Calculated properties

At the r2SCAN level, tetragonal Rh<sub>2</sub>Zn<sub>2</sub>B (P4/mbm) shows a D(E<sub>F</sub>) of 0.25 per eV per atom. At the r2SCAN level, monoclinic TaPd<sub>8</sub>Al<sub>2</sub> (C2/m) shows a reflectance (λ = 450 nm) of 61 %, a reflectance (λ = 550 nm) of 57 %, a reflectance (λ = 633 nm) of 55 % and a reflectance (λ = 650 nm) of 55 %. According to r²SCAN shifted to the HSE06 gap, orthorhombic Ir<sub>2</sub>S<sub>3</sub> (Pbcn) has a RI at 589 nm (along a) of 4.35, a n<sub>b</sub>(589 nm) of 4.75 and a n<sub>c</sub>(589 nm) of 4.98. According to r2SCAN, cubic LaAu<sub>4</sub>As (F-43m) has a reflectance (λ = 450 nm) of 53 %, a reflectance (λ = 550 nm) of 58 %, a reflectance (λ = 633 nm) of 55 % and a reflectance (λ = 650 nm) of 56 %. At the r²SCAN+U level, monoclinic YCoFeO<sub>5</sub> (P2<sub>1</sub>/c) shows a C<sub>46</sub> of -0.6 GPa. At the r²SCAN+U level, monoclinic Li<sub>4</sub>FeNbO<sub>6</sub> (C2) shows a magnetization M of 0.00 Bohr magnetons per atom. At the r2SCAN level, the 119Sn Mössbauer spectrum of orthorhombic Mg<sub>2</sub>Ag<sub>3</sub>Sn<sub>2</sub> (Immm) shows an isomer shift at Sn nuclei (CaSnO<sub>3</sub> or SnO<sub>2</sub> standard) of 2.19 mm/s, a quadrupole splitting ΔE<sub>Q</sub> of Sn of -0.76 mm/s, a V<sub>zz</sub> at the Sn nucleus of 8.99 ×10²¹ V/m² and a tin electric field gradient (EFG) asymmetry parameter of 0.37. According to r2SCAN, monoclinic K<sub>2</sub>ZnNp<sub>3</sub>O<sub>12</sub> (C2/m) has a spin contribution to the total magnetic moment with SOC of 0.95 μB per formula unit. According to r2SCAN, tetragonal Sc<sub>2</sub>Mg<sub>2</sub>Cu<sub>2</sub>AuZn (P-4m2) has a cell volume per atom of 17.0 Å³/atom. According to r²SCAN+U shifted to the HSE06 gap, triclinic Ti<sub>15</sub>VO<sub>24</sub> (P1) has a computed absorption onset relative to the band gap of 0.06 eV, a threshold energy for direct absorption of 10 per micrometer of 1.91 eV, a direct absorption coefficient at 589 nm of 21 per μm and an ideal solar cell efficiency for a 0.5 μm thick absorber with direct absorption only of 27.4 %. According to r2SCAN, trigonal La<sub>2</sub>Cu<sub>7</sub>Al<sub>12</sub> (P-3) has a cell volume per atom of 16.6 Å³/atom. At the HSE06 level, orthorhombic RuCl2F (Immm) shows a computed lowest direct bandgap of 1.89 eV.